Task: estimate the LAK result for hexagonal barium dichloride (uniaxial strain ∥ [11-20]: -1.5%, transverse dimensions constant).
Answer: harmonic mean of the directional hole effective masses 1.182 m_e

Q: What does PBE give for Zn2SeTe [P3m1]?
A: The harmonic mean of the directional hole effective masses is 0.204 m_e, the arithmetic mean of the Voigt and Reuss shear moduli is 23.90 GPa, the Hill-averaged Young's modulus is 61.75 GPa, the relative energy vs. the R3m polymorph is 5.48 meV per atom and the Poisson's ratio νH in the Hill approximation is 0.292.

Task: estimate the MS2 result for TaLaMg2O6 [R-3, no. 148] ((0001) plane strained biaxially by +2%) (remark: doubtful).
Answer: harmonic mean of the directional hole effective masses 1.380 m_e

Task: estimate the PBE result for magnesium cobaltite (MgCo2O4) [Pmmn, no. 59] (-3.6% (100) biaxial strain, out-of-plane dimension fixed) (remark: doubtful).
Answer: harmonic mean of the directional hole effective masses 3.006 m_e

Task: estimate the LDA result for CdMgTe2 [P3m1, no. 156].
Answer: harmonic mean of the directional hole effective masses 0.274 m_e

Q: What does r2SCAN give for Zr2ScKO6 [Amm2, no. 38]?
A: The harmonic mean of the directional hole effective masses is 1.805 m_e.

Q: What does PBE give for AlIn3Sc3N7 [Cm, no. 8] ((001) plane strained biaxially by +2%) (remark: doubtful)?
A: The harmonic mean of the directional hole effective masses is 0.929 m_e.

Q: What does PBEsol give for a two-dimensional crystal of tin(II) oxide (SnO) (uniaxial Δa/a0 = -3%, with a the shortest lattice vector)?
A: The harmonic mean of the directional hole effective masses is 2.818 m_e, the E_strain is -0.512 meV per atom and the σ2D (uniaxial, tensile positive) is 0.131 N/m.

Q: What does PBE give for MoWTe4 [P-6m2, no. 187] (remark: doubtful)?
A: The harmonic mean of the directional hole effective masses is 0.544 m_e.

Task: estimate the PBE result for ScBN2 [Cm] (remark: doubtful).
Answer: harmonic mean of the directional hole effective masses 0.841 m_e

Task: estimate the PBEsol result for CaGeS2 [R-3m, no. 166].
Answer: harmonic mean of the directional hole effective masses 0.390 m_e

Task: estimate the PBEsol result for Ti2ZrPb3O9 [P4/mmm, no. 123].
Answer: harmonic mean of the directional hole effective masses 0.416 m_e

Q: What does LDA give for AlSc3O6 [Cm, no. 8]?
A: The harmonic mean of the directional hole effective masses is 2.401 m_e.

Q: What does PBEsol give for Zn7MgTe8 [Pm, no. 6] (+1.6% [100] uniaxial strain)?
A: The harmonic mean of the directional hole effective masses is 0.234 m_e, the E_strain is 1.265 meV per atom and the uniaxial stress (+ tensile, − compressive) is 0.931 GPa.

Task: estimate the r2SCAN result for Ga3AlP3N [R3m, no. 160].
Answer: harmonic mean of the directional hole effective masses 0.267 m_e

Q: What does WC give for YScGaN3 [P3m1]?
A: The harmonic mean of the directional hole effective masses is 0.617 m_e.